Simulation summary

Crystal & Symmetry & System & Functional & Remark & Result \\
\hline
EtOH adsorbed on bare amorphous HfO2 & - & molecularly adsorbed at 0.84 per nm² & r²SCAN+rVV10 & one small patch, and a learned potential made the glass; at best metastable, as a reacted form is lower in r2SCAN+rVV10 & q$_{ads}$ (Bader, net) 0.01 e; vacuum level shift ΔE$_{vac}$ due to adsorption -0.50 eV \\
HfSiO4 & I41/amd & Al on Si's site next to F on O's site, in its lowest form at each charge & HSEsol & the supercell may bias an open shell's anisotropy; not checked against measurements & lowest diagonal component of the elastic dipole tensor in its principal axes, for charge state +1 and a Fermi level at the valence band edge (positive if it swells the crystal) 4.8 eV; second-largest principal value of the elastic dipole tensor P$_{ij}$ at q = +1 with the Fermi level at the valence band edge (positive sign for expansion) 6.0 eV; highest principal component of the elastic dipole tensor, P$_{max}$ (charge state +1, Fermi level at the valence band maximum, positive for expansion of the host) 12.9 eV \\
wurtzite ZnO & P6$_{3}$mc, no. 186 & complex formed by Ag on the Zn site and Si on the Zn site, charge +2, C1 symmetry, local vibrational mode: the 3rd highest of 4 & HSE06 at r²SCAN's lattice & its lab check passed, but had no case like this & harmonic wavenumber 828 cm^-1 \\
clean (11-20) face of InN & - & reaction N2H4(g) → NH2* + NH2* (dissociative adsorption; NH2 goes to the N atom and NH2 to the In atom) at two bonded surface atoms (bare In and bare N), cell cross-section 1.40 nm² parallel to the surface & HSE06-D3(BJ)//r²SCAN+rVV10 & not checked against measurements & E$_{ads}$ of the unreacted molecule (negative = bound) -1.99 eV; energy of the product relative to the separated reactants -1.57 eV \\
interstitial Co in amorphous SrTiO$_{3}$ & - & charge 0 e, most stable site in each amorphous cell, cell-averaged & r2SCAN & not checked against measurements; a learned potential made the glass & E$_{sol}$ vs. bulk Co 1.99 eV; formation energy with μ_Co set to the energy of an isolated Co atom -2.64 eV \\
CH$_{3}$NH on the Al-terminated (100) surface of NiAl & - & - & rev-vdW-DF2 & this method missed its lab check & energy of formation from CH$_{4}$(g), NH$_{3}$(g) and H$_{2}$(g) -0.79 eV \\
Ru$_{2}$Al$_{3}$ & I4/mmm, no. 139 & Ge on the Al site, lowest of the nonequivalent sites, elemental-reference or zero-vacancy-energy bounds for the rich limits, equilibrium with other compounds disregarded & r2SCAN & not checked against measurements & Ge impurity formation energy in the Ru-rich limit, referenced to bulk Ge -0.64 eV; Ge impurity formation energy in the Al-rich limit, referenced to bulk Ge 0.63 eV \\
Cu$_{3}$Al & Pmmn, no. 59 & free-standing 0.89 nm thick (001) film, 8-layer slab, symmetric Al/Cu termination with the cut plane 0.77 Å above the nearest Cu layer beneath it, a shorter than b, T = 300 K, transport along [010] & r2SCAN & not checked against measurements & width-normalized ballistic conductance 9.63 G₀/nm; Sharvin conductance per unit cross section G$_{Sh}$/A 0.834 ×10¹⁵ S/m²; ratio of ballistic conductance per cross-sectional area to that of the bulk 0.885; relative conductivity σ/σ$_{bulk}$ (constant-τ approximation, same τ for both) 0.856 \\
transition state for the gas-phase protolysis reaction VOCl$_{3}$ + HCOOH → VO(HCOO)Cl$_{2}$ + HCl & - & reaction path with spin multiplicity 1 & ωB97X-D3(BJ) & - & d(V–Cl) of the breaking bond 2.71 Å; MBO of the breaking V–Cl bond 0.42; d(H–O) of the breaking bond 1.52 Å; MBO of the breaking H–O bond 0.18; forming V–O bond length 1.85 Å; Mayer bond order between the bond-forming V and O atoms 0.72 \\
Pt(MeCp)Me3 adsorbed on bare GaN(10-10) & - & coverage 1.01 per nm², reacted: split into PtC8H13 (on Ga and N) and CH3 (on Ga), 4 Pt-C bonds opened & HSE06-D3//r²SCAN+rVV10 & not checked against measurements; other products may be lower & reactive chemisorption energy, gas-phase reference (negative = exothermic) -2.98 eV \\
hexafluorobutadiene adsorbed on bare bixbyite Y2O3(111) & - & molecularly adsorbed at 0.52 per nm² & HSE06-D3//r²SCAN+rVV10 & not checked against measurements; at best metastable, as a reacted form is lower in r2SCAN+rVV10 & electronic adsorption energy ΔE$_{ads}$, exothermic negative -2.86 eV \\
decomposition of *(CH₃)₂NNH₂ to *N(CH₃)₂ and *NH₂ on CH₂CHCH₂-modified Rh(111) (CH₂CHCH₂ coverage 3.0 nm⁻²) & - & 1.01 nm² cell & harmonic transition-state theory on optB88-vdW//rev-vdW-DF2 & the same calculation in rev-vdW-DF2 missed its lab check on clean surfaces' barriers; any barrier to entering the layer is left out; may be too fast, as any rise to the separated fragments isn't counted & log10 γ (reaction probability per gas-phase collision with the surface, no blocking by the layer, 300 °C) -0.1 \\
CuInP$_{2}$Se$_{6}$ monolayer, CuInP$_{2}$S$_{6}$ structure type & - & ε$_{xx}$ = ε$_{yy}$ = -1%, relaxed from a polar configuration, dipole along +z & r²SCAN+rVV10 & not checked against measurements & closest In–Se contact around 6-coordinate In 2.70 Å; maximum In-Se distance for In with 6 neighbors 2.84 Å; Cu–Se bond length at 3-coordinated Cu 2.33 Å \\
surface-bound cyclo-CH(SiI$_{3}$)CHCHCHCH on Si-terminated, (210)-oriented HfSi (unit cell with b < c < a) & - & - & optB88-vdW//rev-vdW-DF2 & the same calculation in rev-vdW-DF2 missed its lab check on binding energies & ΔG of adsorption at 200 °C and a pressure of 10 Pa, harmonic adsorbate model -1.20 eV; ΔG of adsorption at 300 °C and a pressure of 10 Pa, harmonic adsorbate model -0.89 eV; ΔG of adsorption at 400 °C and a pressure of 10 Pa, harmonic adsorbate model -0.59 eV \\
rutile SnO$_{2}$ & P4$_{2}$/mnm, no. 136 & Al on the Sn site, N↑ − N↓ equivalent to 1 μB at q = 0 and 0 μB at q = -1 & HISS & such values missed their lab check & emission FWHM at 0 K for electron capture in charge state 0 0.57 eV \\
bare Al(111) surface & - & reaction GeH4 → GeH3* + H* (dissociative adsorption), cell cross-section 1.10 nm² parallel to the surface & RPBE//r²SCAN+rVV10 & not checked against measurements & E$_{ads}$ of the unreacted molecule (negative = bound) 0.08 eV; energy of the product relative to the separated reactants 0.37 eV \\
polar Pca2₁ Hf$_{0.5}$Zr$_{0.5}$O$_{2}$ with cation-site fractions of 6.25% La and 3.12% W & - & no applied stress, one quasirandom Zr$_{15}$Hf$_{14}$La$_{2}$WO$_{64}$ supercell, single-domain homogeneous reversal, Pbcm-mediated, O crossing from one side of the cation planes to the other & LDA & not checked against measurements & polarization reversal barrier 137.8 meV per formula unit; energy of the switched state referenced to the as-built state, dopants staying on the same sites 2.8 meV per formula unit; ferroelectric polarization P$_{s}$ along c, half of the total reversal 2P_s 67.4 μC/cm2 \\
gaseous Al(OH)(Me-amd)2 & - & name: bis(N,N'-dimethylacetamidinato)(hydroxo)aluminium & binary-encounter-Bethe (BEB) theory on Hartree-Fock orbitals with an ωB97M-V threshold & not checked against measurements & E(σ$_{max}$) for electron-impact ionization 78 eV \\
bixbyite In2O3 & Ia-3 & N on O's site next to a vacancy of In, charge +1, spin 1/2, on the In site with 6 O at a mean 2.19 Å, about C1 symmetry, nucleus: In with 6 O at 2.15 to 2.33 Å, 3.49 Å from the atom with the most spin & PBEsol on HSE06 geometries & this charge is never the stable one & e²Qq/h of ¹¹⁵In 186 MHz; local spin population from Voronoi analysis 0.004 electrons \\
gaseous Ni(dmae)2 & - & name: bis(2-dimethylaminoethoxo)nickel & binary-encounter-Bethe (BEB) theory on Hartree-Fock orbitals with an ωB97M-V threshold & not checked against measurements & 50 eV total electron ionisation (EI) cross-section 26.2 Å²; 70 eV total electron ionisation (EI) cross-section 29.1 Å²; 100 eV total electron ionisation (EI) cross-section 29.5 Å²; 200 eV total electron ionisation (EI) cross-section 25.1 Å²; 500 eV total electron ionisation (EI) cross-section 15.6 Å²; 1000 eV total electron ionisation (EI) cross-section 9.67 Å² \\
breaking of the Zr-O bond in a cluster model of ZrO$_{2}$, Zr(OH)F$_{2}$-OZr(OH)$_{3}$, on reaction with H$_{3}$PO$_{4}$ in the aqueous phase & - & 1 M etchant, 3 more waters treated explicitly, bond from the metal to the incoming group forms first & ωB97M-V/SMD//B3LYP-D4 & this method missed its lab check; includes the metal's uptake of water; the metal may hold too few waters; forms with a further bridge, which can be much lower, were left out & third-intermediate electronic energy relative to separated reactants, before bond cleavage with a new non-water group on the metal centre -227.3 kJ/mol; TS4 electronic energy relative to infinitely separated reactants (Zr-O bond scission) -178.1 kJ/mol; electronic energy of the exit-channel complex relative to the separated-reactant asymptote -190.1 kJ/mol \\
polar Pca2₁ Hf$_{0.5}$Zr$_{0.5}$O$_{2}$ with cation-site fractions of 3.12% Ca and 6.25% Ta & - & 0 GPa, Zr$_{15}$Hf$_{14}$Ta$_{2}$CaO$_{64}$ quasirandom supercell, single configuration & r²SCAN+rVV10 & - & average effective coordination number of Ta 6.7; mean interatomic distance from Ta to its bonded neighbors 2.047 Å; average effective coordination number of Hf 6.7; mean interatomic distance from Hf to its bonded neighbors 2.131 Å; average effective coordination number of Zr 6.7; mean interatomic distance from Zr to its bonded neighbors 2.143 Å \\
HfO$_{2}$/SiO$_{2}$ gate stack on Si(001) & - & Hf atom (bonded to 4 O at 1.99 to 2.30 Å and 1 Hf at 3.37 Å; 1.8 Å from the defect's centre; 4.6 Å into the amorphous HfO2 from the SiO2/HfO2 interface nearest the channel's upper face) at an O vacancy (charge 0; 4.5 Å into the amorphous HfO2 from the SiO2/HfO2 interface nearest the channel's upper face) in a stack & HSE06 ΔSCF & atoms' shifts narrowly missed their lab check; one small model of the interface; a final state kept from drawing electrons into an empty level; the frozen core made Hf's shifts 21% too large in test molecules & ΔBE(Hf 4f) vs. the interior mean of defect-free amorphous HfO$_{2}$ -0.85 eV \\
initially bare HfN(100), after adsorbing 9.8 F per nm² & - & removal of one surface atom as HfF(g), 0.81 nm² cell & rev-vdW-DF2//r²SCAN+rVV10 & not checked against measurements; a rebuilt layer, which a real surface needn't reach; an upper bound; r2SCAN+rVV10's magnetism here may be an artefact & energy of removal at the most favourable site found, using surface ligands where any are needed 7.60 eV \\
NaCl-type AlN with 2.08% Li and 4.17% Ti substitution on the cation sublattice & - & 0 GPa, Al$_{45}$Ti$_{2}$LiN$_{48}$ quasirandom supercell, single configuration & HSE06 on r²SCAN+rVV10 geometries & the same calculation in r2SCAN+rVV10 missed its lab check & relative energy with respect to the wurtzite phase 240.8 meV per formula unit \\
Ge(111) capped by a monolayer of F, one on each topmost Ge & - & etch step Br2(g) → Br (on a further Ge) + Br (on the site's own Ge), with the surface's Ge-Ge and Ge-Ge (the named bond) parted (the first reaction of Br2 near the Ge-Ge back bond of (*Ge)2GeF2; once the site has reacted with 1 F2), simulation cell with a 1.25 nm² cross-section parallel to the surface & HSE06-D3(BJ)//r²SCAN+rVV10 & not checked against measurements; an adsorbed atom starts beneath the surface & adsorption energy E$_{ads}$ prior to reaction, with negative values for exothermic adsorption -0.29 eV; E(product) − E(separated reactants) -0.61 eV \\
o-Hf$_{0.5}$Zr$_{0.5}$O$_{2}$ (Pca2₁, polar) with 1.56% of O sites vacant and uncompensated & - & (111) thin film, -2% epitaxial strain, one Hf$_{16}$Zr$_{16}$O$_{63}$ SQS supercell, lowest unconstrained path found for ferroelectric switching of 32 f.u. & r²SCAN+rVV10 & not checked against measurements; a path that begins at a vacancy wasn't tried & polarization reversal barrier 27.3 meV per formula unit \\
interstitial Zn in amorphous Zn$_{2}$SiO$_{4}$ & - & charge state q = +2, arithmetic mean over cells & PBEsol on r²SCAN geometries & not checked against measurements; a learned potential made the glass & diffusion barrier for 10 Å of travel starting at the global-minimum site 1.78 eV \\
gas-phase reaction In(iPr-amd)3 + H2O → In(OH)(iPr-amd)2 + HiPr-amd & - & iPr-amd: N,N'-diisopropylacetamidinato & transition-state theory on r²SCAN-D4//PBE0-D3(BJ) & not checked against measurements; the saddle lies below the separated products; the barrier from the reactants' complex may be much higher & log10 of the pseudo-first-order rate constant in s⁻¹ at 100 Pa of co-reactant and 200 °C 2.0; log10 of the pseudo-first-order rate constant in s⁻¹ at 100 Pa of co-reactant and 300 °C 2.0; log10 of the pseudo-first-order rate constant in s⁻¹ at 100 Pa of co-reactant and 400 °C 2.0 \\
third intermediate (INT3) in the aqueous H$_{3}$PO$_{4}$ cleavage of the Al-P bond of Al(OH)$_{2}$(H$_{2}$O)-PH$_{2}$, a cluster model of AlP & - & 3 further explicit waters, etchant at 1 mol/L, a path on which the metal first binds the new group; at this point: with the bond whole and a new group other than water on the metal & ωB97M-V/SMD//B3LYP-D4 & - & Al-P Wiberg bond order (bond to the leaving group) 0.36; intrinsic atomic orbital partial charge on the central aluminum atom 1.38 e; q$_{IAO}$(leaving P) 0.19 e \\
a Si vacancy near the interface of ZrO2/SiO2 on Si(001) & - & 7.2 Å into the Si from interface 1, the upper (001) face of Si against SiO2, at a site bonded to 4 Si & HSE06 & one site in one model; one charge is only metastable; a nearby site is lower; a lower state of another sort isn't counted; this method missed its lab check & vertical trap level E$_{T}$ − E$_{V}$(Si) for charge +2 → +1 0.05 eV; E$_{relax}$ after vertical transition (+2 → +1) 0.15 eV; vertical trap level E$_{T}$ − E$_{V}$(Si) for charge +1 → +2 -0.28 eV; E$_{relax}$ after vertical transition (+1 → +2) 0.18 eV; ΔQ = (Σ m$_{i}$ ΔR_i²)^½ between charge states +2 and +1 2.2 amu^½ Å \\
amorphous In-Zn oxide (In:Zn = 2:1) & - & O atom (bonded to 3 In; to 3 In and 1 Zn without the defect; 3.60 Å from the defect) at two interstitial H from a split H2 (charge 0; as one H on metal and a hydroxyl; the metals nearest to either H are Zn at 1.6 Å, Zn at 2.4 Å, In at 2.5 Å, Zn at 2.6 Å and In at 2.7 Å) & r2SCAN & not checked against measurements; a learned potential made the glass; with the core hole its sign may differ & initial-state O 1s core-level binding energy shift relative to the O average in the defect-free film -0.43 eV; initial-state oxygen 1s core-electron binding energy minus that of the same atom without the defect -0.09 eV \\